Simulation summary

| Formula | Theory | Remark | Result |
|---|---|---|---|
| S substituting for one Si atom at a depth of 1.9 Å in Co/Si-terminated CoSi2(110) | rev-vdW-DF2 | this method missed its lab check on pure metals | substitutional formation energy E_f (μ_S from gaseous H2S minus H2, μ_Si from bulk solid Si) 0.82 eV; energy of segregation from the corresponding site 3.8 Å deep to this site (negative if favorable) 0.08 eV |
| Ag at one N site 4.3 Å deep in the TiN(100) slab | RPBE on rescaled rev-vdW-DF2 geometries | the same calculation in rev-vdW-DF2 missed its lab check on pure metals | E_f(Ag_N) with μ_Ag from bulk Ag and μ_N = E(NH3, g) − 3/2 E(H2) 7.40 eV |